Simulation summary

When Ru on Ti's site in rutile TiO2 (P42/mnm) (charge 0, spin 1, about D2h symmetry) is calculated with DD-PBE0 on HSE06 geometries, the total spin population on the O atoms is 0.51 electrons, the total spin population on the Ru atoms is 1.44 electrons and the total spin population on the Ti atoms is 0.05 electrons. We ran DD-PBE0 on HSE06 geometries on Y at the Zr position in ZrSiO4 (I4_1/amd) (q = +1, S = 1, approximate C1 symmetry) and found that its total spin population on the O atoms is 2.07 electrons, its total spin population on the Si atoms is -0.03 electrons, its total spin population on the Y atoms is 0.00 electrons and its total spin population on the Zr atoms is -0.04 electrons. We ran r2SCAN on HSE06 geometries on Pt at the Zr position in monoclinic ZrO2 (P2_1/c) (q = -1, S = 1/2, approximately C1 symmetry) (remark: this charge is never the stable one) and found that its total spin population on the O atoms is 0.31 electrons, its total spin population on the Pt atoms is 0.64 electrons and its total spin population on the Zr atoms is 0.05 electrons. We ran PBEsol on HSE06 geometries on Zr on Si's site next to interstitial O in α-quartz SiO2 (P3221) (charge -1, spin 1/2, about C1 symmetry) and found that its total spin population on the O atoms is 1.02 electrons, its total spin population on the Si atoms is -0.01 electrons and its total spin population on the Zr atoms is -0.01 electrons. We ran PBEsol on HSE06 geometries on Re at the Zn position in wurtzite ZnO (P6_3mc) (Q = +2, S = 3/2, point group ~Cs) (remark: another electronic state than HSE06's) and found that its total spin population on the O atoms is 0.83 electrons, its total spin population on the Re atoms is 1.91 electrons and its total spin population on the Zn atoms is 0.26 electrons.